Simulation summary

Calculations on Zn3AuIr2Zr3 [P-62m, no. 189] with DFT-r2SCAN yield a Zn 3d orbital occupancy per atom of 9.9 and a Zn 3d-band center vs. EF (occupied states) of -7.33 eV. Calculations on NpScBa2S6 [P2_1/c, no. 14] with r2SCAN+rVV10 yield an electron density-of-states effective mass of 4.2 m_e, an effective density of states in the conduction band at 300 K of 2.1e+20 per cm³, an energy distance to the next-lowest conduction band with the same spin orientation of 0.00 eV, a hole effective mass of 8.7 m_e, a valence band DOS mass of 6.0 m_e and a 300 K effective density of valence-band states NV of 3.7e+20 per cm³. With DFT-r2SCAN, we obtain for NdPr2Rb3O6 [C2/m, no. 12] (remark: 4f levels left out) an E_above_hull of 0.0 meV per atom and a ρ of 5.62 g cm⁻³. Calculations on MnTi2B2 [P4/mbm, no. 127] with DFT-r2SCAN yield an ε″ (interband, 3 eV) of 18 and an ε″ (interband, 5 eV) of 9.9. With DFT-r2SCAN, we obtain for Nb2Hf4C3S3 [C2/c, no. 15] a S 3p-band center vs. EF (occupied states) of -5.65 eV. With DFT-r2SCAN, we obtain for C14 Be2Mo an ε″ (interband, 3 eV) of 20 and an ε″ (interband, 5 eV) of 7.9. With DFT-r2SCAN, we obtain for Y6PN2S3 [C2/m] an ε″ (interband, 0.5 eV) of 35, an ε″ (interband, 0.75 eV) of 22, an ε″ (interband, 1 eV) of 8.3, an ε″ (interband, 1.25 eV) of 9.3, an ε″ (interband, 1.5 eV) of 6.4 and an ε″ (interband, 2 eV) of 2.5. With r2SCAN shifted to the HSE06 gap, we obtain for Ti3Am2K2O10 [Fmm2, no. 42] a threshold energy for direct absorption of 1 per micrometer of 2.77 eV, a calculated onset energy in excess of the band gap Eg of 0.17 eV, a threshold energy for direct absorption of 10 per micrometer of 2.92 eV, a direct optical absorption coefficient α at λ = 589 nm of 0.00 per μm and an ideal solar cell efficiency for a 0.5 μm thick absorber with direct absorption only of 6.9 %. Calculations on HgPbK2I4 [C2/m, no. 12] with DFT-HSE06 yield a calculated minimum direct band gap of 3.11 eV, a calculated band gap with SOC of 2.45 eV and a calculated smallest direct gap including spin–orbit coupling (SOC) of 2.45 eV. With r2SCAN+rVV10, we obtain for Ca2Rb2CsBr7 [I4/mmm, no. 139] a hole effective mass in the ab plane of 3.9 m_e and a mh* (∥ c) of 2.6 m_e. With r2SCAN+rVV10, we obtain for Ba2Te2S5 [P-1, no. 2] an electron effective mass at 13° from the b axis of 0.91 m_e, an electron effective mass at 14° from the normal to the ab plane of 0.99 m_e and an electron effective mass in a direction tilted 6 degrees from the a axis of 5.6 m_e. With DFT-r2SCAN, we obtain for Pd6Zn3In [P21/m] an ωp of 5.35 eV, an rms band velocity at the Fermi level of 7.86 ×10⁵ m/s, a ρ0λ product of 14.0 ×10⁻¹⁶ Ω m², a minimum plasma frequency of 4.76 eV, a ħω_p (max) of 6.08 eV and a best-axis ρλ of 11.0 ×10⁻¹⁶ Ω m². Calculations on Al8IrZr2 [P4/mmm, no. 123] with DFT-r2SCAN yield a formation energy per atom of -0.62 eV per atom. With DFT-r2SCAN, we obtain for Bi3SrBa4O12 [C2/m, no. 12] a Ba 5d partial density of states at the Fermi level per eV per Ba atom of 0.004, a Sr 4d partial density of states at the Fermi level per eV per Sr atom of 0.007, a Bi 6s partial density of states at the Fermi level per eV per Bi atom of 0.089, a Bi 6p partial density of states at the Fermi level per eV per Bi atom of 0.017 and an O 2p partial density of states at the Fermi level per eV per O atom of 0.062. With r2SCAN+rVV10, we obtain for C11H12AgBrN2 [P-1, no. 2] an elastic modulus c11 of 21.7 GPa, an elastic modulus c12 of 7.6 GPa, an elastic modulus c13 of 7.3 GPa, an elastic modulus c22 of 30.3 GPa, an elastic modulus c23 of 11.0 GPa and an elastic modulus c33 of 27.7 GPa. Calculations on Ga2NiMg2 [C2/m, no. 12] with DFT-r2SCAN yield an ε″ (interband, 3 eV) of 17 and an ε″ (interband, 5 eV) of 4.7. With DFT-r2SCAN, we obtain for Au3Pd4Hf [P4/mmm, no. 123] a B0 of 174 GPa. Calculations on SrSn2Sb2 [R-3m] with r2SCAN+rVV10 yield an elastic modulus c11 of 88.7 GPa, an elastic modulus c12 of 21.6 GPa, an elastic modulus c13 of 24.7 GPa, an elastic modulus c33 of 54.6 GPa, an elastic modulus c44 of 37.3 GPa and an elastic modulus c14 of -16.3 GPa. With DFT-r2SCAN, we obtain for Cs2Pa3UO12 [R-3m] a ρλ along the worst axis of 124 ×10⁻¹⁶ Ω m² and a transport spin polarisation of -88 %. Calculations on CuNa5O2Se [P4/mmm, no. 123] with DFT-r2SCAN yield a conduction-band effective mass of 0.61 m_e. With DFT-r2SCAN, we obtain for MnCo2Sn3 [Cmmm] a shear modulus μ of 59.7 GPa, a Young's modulus of elasticity of 149 GPa, a lateral contraction ratio ν of 0.25, a ρ of 8.19 g cm⁻³, a bulk modulus −V(∂P/∂V) of 98.6 GPa and a Ranganathan–Ostoja-Starzewski anisotropy index of 0.15. With DFT-r2SCAN, we obtain for RbNbSi3O9 [P-6c2] an effective electron mass in the c direction of 1.2 m_e. Calculations on PdPbAg2Br8 [P2/m, no. 10] with r2SCAN+rVV10 yield an Ag 4d partial density of states at the Fermi level per eV per Ag atom of 0.30, a Pb 6s partial density of states at the Fermi level per eV per Pb atom of 0.19, a Pb 6p partial density of states at the Fermi level per eV per Pb atom of 0.015, a Pd 4d partial density of states at the Fermi level per eV per Pd atom of 0.26 and a Br 4p partial density of states at the Fermi level per eV per Br atom of 0.34. Calculations on Bi5AgTe8 [F-43m, no. 216] with r2SCAN+rVV10 yield an Ag 4d orbital occupancy per atom of 9.9, a DOS-weighted average of E − E_VBM over occupied Ag 4d states of -3.74 eV, a Bi 6s orbital occupancy per atom of 2.0, a DOS-weighted average of E − E_VBM over occupied Bi 6s states of -10.59 eV, a Bi 6p orbital occupancy per atom of 2.5 and a Te 5s orbital occupancy per atom of 1.9.